## monoclinic ZrO2, iridium at the zirconium position (Ir_{Zr}), charge +1, spin 1, about C1 symmetry, nucleus: O with 1 Ir at 2.05 Å and 3 Zr at 2.22 to 2.52 Å, 2.05 Å from the atom with the most spin
r2SCAN on HSE06 geometries results
remark: the ground state is unsure
quadrupole coupling eQVzz/h of ¹⁷O: -4.72 MHz
net spin on the atom (in its Voronoi cell): 0.074 electrons

## ferroelectric orthorhombic HfO2, silicon–silicon defect pair (Si_{Hf}–Si_{Hf}), charge -1, spin 1/2, about C1 symmetry, nucleus: O with 3 Hf at 2.05 to 2.19 Å, 2.74 Å from the atom with the most spin
r2SCAN on HSE06 geometries results
remark: this charge is never the stable one; the electron may be partly the host's own
quadrupole coupling eQVzz/h of ¹⁷O: 1.78 MHz
net spin on the atom (in its Voronoi cell): 0.031 electrons